Q: What does r2SCAN give for VCuAg2Te4 in P-42m, tetragonal?
A: The volume per atom is 30.3 Å³/atom.

Task: estimate the MACE-MPA-0 (machine-learned potential) result for LaAlTa2O8 in P2/m.
Answer: G_VRH 73.21 GPa, Hill Young's modulus E_H 192.1 GPa, Poisson's ratio (Hill) 0.312, polycrystalline longitudinal sound velocity 6.084 km/s, shear sound speed (polycrystalline) 3.180 km/s and θ_D^el 455.9 K